At the r2SCAN meta-GGA level, the (001) Pt<sub>6</sub>Ni<sub>5</sub>P surface (Immm, #71) (17.2 Å thick) shows an E<sub>vac</sub> − E<sub>F</sub> of 5.2 eV. According to optB88-vdW, Co<sub>3</sub>Pt<sub>4</sub>Cu (P4/mmm, #123) has a calculated energy band gap of 0.0 eV. According to HSE06 hybrid DFT, Te substituting for Se in HgZnSSe (P2221) (12.5% Te) has a calculated maximum gap around the Fermi energy of 1.065 eV and a calculated energy of the lowest unoccupied state relative to the highest occupied state of 1.065 eV. According to vdW-DF-cx, a 2D slab of InGa<sub>5</sub>Te<sub>3</sub>Se<sub>3</sub> (Cm, #8) (1 monolayer) has a calculated smallest valence-to-conduction band gap at the same k-point of 1.562 eV. At the r²SCAN+rVV10 level, the (010) Li<sub>3</sub>SbNi<sub>2</sub>O<sub>6</sub> surface (C2/m, #12) (4.5 Å thick) shows a magnetic moment per atom of 0.3 μB per atom. According to HSE06 hybrid DFT, Zr substituting for Ag in delafossite AgInO2 (R-3m) (1 in 16) (remark: doubtful: it includes the strain energy of another functional's geometry) has an energy of substitution of -1.0 eV. According to r²SCAN+rVV10, Ir<sub>2</sub>NiGe<sub>4</sub> (C2/m, #12) has a D(E) averaged from about 0.2 eV below to about 0.2 eV above E<sub>F</sub> of 0.321 states/eV per atom. At the DFT (PBEsol) level, a V<sub>Ta</sub><sup>0</sup> center (site 1 of 2) in CrTiTaC<sub>3</sub> (Cm, #8) (24-atom supercell, referenced to the pure elements) shows a formation enthalpy of 5.7 eV. At the r²SCAN+D3(BJ) level, a 2D slab of BiSbSe<sub>3</sub> (Pmn2<sub>1</sub>, #31) (N = 2 layers) shows an effective mass of electrons of 0.19 m_0. According to PET-OMat-S (machine-learned potential), a Sr<sub>Sc</sub> center in La<sub>2</sub>ScAlO<sub>6</sub> (P2<sub>1</sub>/c, #14) (site fraction 1/4) has an energy of substitution of 5.1 eV. At the DFT (PBEsol) level, the (001) Na<sub>2</sub>Li<sub>2</sub>IrO<sub>4</sub> surface (C2/m, #12) (12.0 Å thick) shows a CBM depth below vacuum of 2.6 eV. According to HSE06 hybrid DFT, a (100) film of Ta2WMn (about 9 Å thick ({110} on the underlying cubic axes), with Cu for the outermost Mn) has an E<sub>vac</sub> − E<sub>F</sub> of 4.7 eV. At the HSE06 hybrid DFT level, the (100) La<sub>4</sub>Sn<sub>2</sub>O surface (I4/mmm, #139) (12.1 Å thick) (remark: doubtful: it includes the strain energy of another functional's geometry) shows a surface energy per unit area of 0.9 J m-2. According to r²SCAN+rVV10, a Co<sub>Ga</sub> center in hexagonal GaN (site fraction 1/18) has a total magnetic moment per cell of 4 Bohr magnetons and a max. atomic spin moment m<sub>s</sub> of 2.742 Bohr magnetons. At the r2SCAN meta-GGA level, Ti<sub>3</sub>CoRu<sub>2</sub>Si<sub>3</sub> (Amm2, #38) (remark: doubtful: the cell and its end members may not have kept one structure) shows an energy relative to the composition-weighted average of TiCoSi and TiRuSi in their P-62m forms of 9.070 meV atom⁻¹. According to HSE06 hybrid DFT, a Ga<sub>Ti</sub><sup>0</sup> center (6-fold site) in Ti<sub>5</sub>GaSb<sub>2</sub> (I4/mcm, #140) (32-atom supercell, referenced to the pure elements) (remark: doubtful: it includes the strain energy of another functional's geometry) has a formation enthalpy of 1.4 eV.